DFT results

Crystal	System	Functional	Remark	Result
Si0.5Ge0.5(100) (2×1) reconstruction with one Cl on each atom of the dimers	etch step (*Ge)2GeCl2 → the surface without it + GeCl2(g) (GeCl2 leaving; once the site has reacted with 1 Cl2), initial-state d(Ge–Cl) = 2.14, 2.25 Å, d(Ge–Ge) = 2.43, 2.53 Å, 1.22 nm² surface cell	RPBE//r2SCAN+rVV10	r2SCAN+rVV10 missed its lab check on barriers; a lower path may exist; includes the strain of a crowded layer; one random arrangement of the alloy	barrier for the reverse step, starting from the adsorbed products 1.42 eV
α-cristobalite SiO2(101) with 4.9 single silanols per nm²	etch step (*O)TiF3 + H2O(g) → *OH + TiF3(OH)(g) (H2O breaking the last Ti-O back bond; once the site has reacted with 2 HF; Ti in place of the reacting Si atom; the site also has a dative bond to *OH), 1.63 nm² cell	rev-vdW-DF2//r2SCAN+rVV10	r2SCAN+rVV10 missed its lab check on barriers; a higher saddle may lie on the way; the saddle covers only a later part of the step; the saddle covers only part of the step	backward barrier from a reaction intermediate 0.79 eV
a regular Hf-O bond near the interface of HfO2 on Ge(001)	1.8 Å into the amorphous HfO2 from interface 1, the upper (001) face of Ge against HfO2, total charge 0, reaction: among the atoms of Hf-O + H2O, a step that breaks Ge-Ge, O-Hf, O-Hf, Hf-O and O-H and forms Ge-O, Hf-O, Hf-O and O-H	r2SCAN meta-GGA	one path at one site in one model; a more direct path may be much lower; an end point may not be fully relaxed; not checked against measurements	barrier height for the reverse reaction 2.38 eV
H-passivated Ge(001)-(2×1)	reaction GeH3SiH3(g) + H* → GeH3* + SiH4(g) (exchange with a surface group; the two bonds swap partners) at a surface Sn atom next to Ge, 2.56 nm² slab cell	RPBE//r2SCAN+rVV10	not checked against measurements; the path's product lies well above the lowest	ΔE‡_rev (adsorbed products) 0.93 eV
SiO2 on Si(001)	Si dangling bond (backed by three Si, a centre of the Pb family) near the interface, 0.9 Å into the Si from interface 1, total charge 0, reaction: Si• + H2 → Si-H + H	r2SCAN meta-GGA	one path at one site in one model; the released atom ends up bonded, not free; the products have a lower arrangement; the same calculation in HSE06 missed its lab check	barrier height for the reverse reaction 0.34 eV; reaction energy (negative = exothermic) 0.14 eV
H/Si(110) surface, H-covered everywhere but the reaction site	reaction AlCl3(g) → AlCl2* + Cl* (dissociative adsorption) at two bonded surface atoms (bare Si and bare Si), 1.25 nm² slab cell	r2SCAN+rVV10	this method missed its lab check on barriers; a higher saddle may lie on the way; the saddle covers only a later part of the step; the saddle covers only part of the step	activation energy for the back reaction 0.02 eV